Computed values

* β-TeO2 in Pbca: r²SCAN (remark: doubtful) harmonic mean of the directional hole effective masses 0.914 m_e
* monoclinic Be$_{2}$Zn$_{3}$Se$_{2}$Te$_{3}$ in Cm: r²SCAN cell parameter a 7.058 Å, lattice parameter b 4.075 Å, length of lattice vector c 16.80 Å